{"formula": "clean (0001) facet of Ru", "case": "reaction [C3H7O]* + HfCl4 → Cl* + [C3H7O]HfCl3 at a full inhibitor layer of isopropanol (bound by iPrOH → C3H7O* + ½ H2; 3.8 per nm²), 1.57 nm² supercell, gas pressure 10 Pa", "xc": "transition-state theory on r2SCAN+rVV10", "remark": "not checked against measurements; from a constrained structure, not a true saddle; the separated products may be too high; the top may be a constrained point on the way into the layer; with estimated vibrations", "common logarithm of the net per-site reaction rate in s⁻¹ at 150 °C, competition from other reactions ignored": -2.8, "common logarithm of the net per-site reaction rate in s⁻¹ at 250 °C, competition from other reactions ignored": -2.4, "common logarithm of the net per-site reaction rate in s⁻¹ at 350 °C, competition from other reactions ignored": -2.1}
{"formula": "amorphous HfO2 with 6.7 OH per nm²", "case": "reaction SiMe3(OMe) → SiMe3* + OMe* (with further changes of bonds; SiMe3(OMe) = methoxytrimethylsilane), 1.19 nm² cell, gas at 10 Pa", "xc": "transition-state theory on optB88-vdW//r2SCAN+rVV10", "remark": "r2SCAN+rVV10 missed its lab check on sticking probabilities; a lower path may exist; one patch of a glass that a learned potential made; other bonds change too; the product can fall back, so it assumes a further step that takes 1 s; with estimated vibrations", "common logarithm of the net per-site reaction rate in s⁻¹ at 150 °C, competition from other reactions ignored": -5.6, "common logarithm of the net per-site reaction rate in s⁻¹ at 250 °C, competition from other reactions ignored": -5.0, "common logarithm of the net per-site reaction rate in s⁻¹ at 350 °C, competition from other reactions ignored": -5.2, "common logarithm of the net per-site reaction rate in s⁻¹ at 450 °C, competition from other reactions ignored": -6.6}
{"formula": "amorphous Si3N4 surface with 4.3 NH2 nm⁻² and 4.3 NH nm⁻²", "case": "reaction C2H7ClNSi* + H* → C2H8ClNSi at a full inhibitor layer of dichlorodimethylsilane (bound by SiMe2Cl2 + H* → SiC2H6Cl* + HCl; 2.6 per nm²), 1.16 nm² supercell", "xc": "transition-state theory on rev-vdW-DF2//r2SCAN+rVV10", "remark": "r2SCAN+rVV10 missed its lab check on layers' densities and losses; its edge-sharing tetrahedra may be unusually reactive; one patch of a glass that a learned potential made; the adsorbed product is no minimum; the loss may only thin the layer; the products lie above the transition state; the slab has a lower form", "common logarithm of the net per-site reaction rate in s⁻¹ at 150 °C, competition from other reactions ignored": -17.4, "common logarithm of the net per-site reaction rate in s⁻¹ at 250 °C, competition from other reactions ignored": -10.4, "common logarithm of the net per-site reaction rate in s⁻¹ at 350 °C, competition from other reactions ignored": -5.7, "common logarithm of the net per-site reaction rate in s⁻¹ at 450 °C, competition from other reactions ignored": -2.4}
{"formula": "clean (111) facet of Cu", "case": "reaction HfCl4 → HfCl3* + Cl* at a full inhibitor layer of 2,2,6,6-tetramethyl-3,5-heptanedione (enol) (bound by Hthd → C11H19O2* + ½ H2; 1.3 per nm²), 1.48 nm² supercell, gas pressure 10 Pa", "xc": "transition-state theory on rev-vdW-DF2//r2SCAN+rVV10", "remark": "not checked against measurements; an unconfirmed saddle; includes a rearrangement of the surface; the inhibitors move aside, over an unknown barrier; with estimated vibrations", "common logarithm of the net per-site reaction rate in s⁻¹ at 150 °C, competition from other reactions ignored": 4.2, "common logarithm of the net per-site reaction rate in s⁻¹ at 250 °C, competition from other reactions ignored": 4.1, "common logarithm of the net per-site reaction rate in s⁻¹ at 350 °C, competition from other reactions ignored": 4.1}